First-principles data

Calculations on cubic ordered ScTe₀.₇₅Se₀.₂₅ (space group Pm3̄m) with LDA (remark: doubtful: it includes the strain energy of another functional's geometry) yield an energy of mixing from ScSe and ScTe in the Fm-3m structure of 45.21 meV/atom.